Computed values

* (010) Rb2Pb4O7 surface in P-1, no. 2: r²SCAN ionisation energy 4.68 eV
* zirconium germanate (ZrGeO4) in I41/a, no. 88, (001) face: r²SCAN ionisation energy 7.82 eV
* Nd3S2Br5 in Pnma, (010) surface: r²SCAN+rVV10 (remark: 4f levels left out) ionisation energy 7.26 eV
* (110) garnet-type Na3Ga3Te2O12 surface: r²SCAN ionisation energy 4.41 eV
* spinel MnFe2O4 in Fd-3m, (100) surface: r²SCAN+U+rVV10 ionisation energy 5.17 eV
* (11-20) Na3AuSe2 surface in R-3c, no. 167: r²SCAN+rVV10 ionisation energy 3.91 eV
* (001) Ca2GeN2 surface in P42/mbc, no. 135: r²SCAN ionisation energy 3.26 eV
* chalcopyrite BeSiAs2 in I-42d, (110) surface: r²SCAN+rVV10 ionisation energy 5.46 eV
* SrYScTe4 in P2/m, (111) surface: r²SCAN ionisation energy 5.07 eV
* SrAlSiN3 in P21, (100) surface: r²SCAN ionisation energy 3.60 eV
* (110) ordered HgSe0.75S0.25 surface in Pmn21, no. 31: r²SCAN+rVV10 ionisation energy 5.49 eV
* (111) LaY3O6 surface in Ia-3, no. 206: r²SCAN ionisation energy 5.35 eV
* Sr2PdO3 in Immm, (001) surface: r²SCAN+rVV10 ionisation energy 3.01 eV
* SnS2 in Fd-3m, (210) surface: r²SCAN ionisation energy 6.03 eV [experimental value: SnS2 (P-3m1): ionisation energy 6.44 eV (single crystal, 300 K, slight surface contamination, possible band bending, XPS)]
* (0001) Ge3As2Te6 surface in R-3m, no. 166: r²SCAN+D4 ionisation energy 4.56 eV
* (010) KCo(C2H8N2)(CO3)2·H2O surface in P2/c, no. 13, treated as non-magnetic: r²SCAN+U+rVV10 ionisation energy 5.82 eV
* Ag2Mo2O7 in P-1, (010) surface: r²SCAN ionisation energy 7.37 eV
* (010) Cu2GeTeS2 surface in Cmc21, no. 36: r²SCAN ionisation energy 5.05 eV
* ThNb2O7 in C2/m, (20-1) surface: r²SCAN ionisation energy 7.30 eV
* (110) chalcopyrite cadmium silicon arsenide surface: r²SCAN+rVV10 ionisation energy 5.45 eV
* (11-20) Cs4BaI6 surface in R-3c, no. 167: r²SCAN ionisation energy 5.72 eV
* ZnAlSbTe in Pmn21, (010) surface: r²SCAN+rVV10 ionisation energy 4.96 eV
* (131) Na3Mg2SbS6 surface in C2/m, no. 12: r²SCAN ionisation energy 5.58 eV
* (0001) ilmenite sodium bismuthate surface: r²SCAN+rVV10 ionisation energy 6.04 eV
* potassium tungstate (K2WO4) in C2/m, no. 12, (20-1) face: r²SCAN ionisation energy 5.13 eV
* (110) Ga2TeS2 surface in I41md, no. 109: r²SCAN+rVV10 ionisation energy 5.72 eV
* (110) Al2GeS surface in I-42d, no. 122: r²SCAN ionisation energy 5.22 eV
* black dioptase (copper metasilicate) in R-3, no. 148, (10-11) face: r²SCAN+U ionisation energy 6.97 eV
* MgHgSeS in P3m1, (11-20) surface: r²SCAN+rVV10 ionisation energy 5.73 eV
* (001) AgAlP2Se6 surface in C2, no. 5: r²SCAN+rVV10 ionisation energy 5.60 eV
* (010) Tl2MgTe2 surface in Ibam, no. 72: r²SCAN ionisation energy 5.02 eV
* (102) PrCuS2 surface in P21/c, no. 14: r²SCAN (remark: 4f levels left out) ionisation energy 4.59 eV